TiHfO₄ [P2₁], -0.8% biaxial strain in the (001) plane by DFT-PBEsol -> distance from Hf to its farthest first-shell neighbor 2.212 Å, strain component in the direction normal to (001) 0.686 %
AlBi₃O₆ [R3], +3% biaxial strain in the (0001) plane by DFT-PBE -> mean atomic volume 15.0 Å³/atom
ZrAl₂SrO₆ [R32] by DFT-r2SCAN -> theoretical band gap 4.02 eV
VTiSi₄ [F222], on the lattice of TiNbSi4 by DFT-PBE -> DOS within ~0.2 eV of EF 0.349 states/eV per atom
Al₂In₂S₅O [C2], -1% uniaxial strain along [100] by DFT-PBEsol -> unit-cell parameter a 10.62 Å, cell length b 6.135 Å, c-axis length 6.404 Å, D_calc 4.318 g cm⁻³, mean NN distance 2.247 Å, shortest Al nearest-neighbour distance 2.049 Å
Sc4GaAl3N8 [Pm], +2% uniaxial strain along [100] by DFT-PBEsol (remark: doubtful) -> conduction-band effective mass 0.24 m₀
NbTaLi₂O₆ [R3̄], +1% uniaxial strain along [11-20] by revPBE (remark: doubtful) -> hole effective mass mh* harmonically averaged over directions 1.778 m₀
Ba4CaSn5O15 [P4/mmm] by rigid-ion Morse (force field) -> minimum optical phonon frequency ω_min at the Γ point (imaginary modes negative) -51.96 cm-1
GaBS₂ [P6̄m2], -1.2% biaxial strain in the (0001) plane by rev-vdW-DF2 -> strain component in the direction normal to (0001) 0.403 %
Ti₂Si₃C₅ [P3m1] by DFT-PBE (remark: doubtful) -> hole effective mass mh* harmonically averaged over directions 0.894 m₀
VW₂N₃ [Immm], on the lattice of Nb2VN3 by DFT-PBEsol -> net spin moment 0.25 Bohr magnetons per atom
Ni₅S₈ [C2/m] by DFT-PBE -> DOS within ~0.4 eV of EF 0.580 states/eV per atom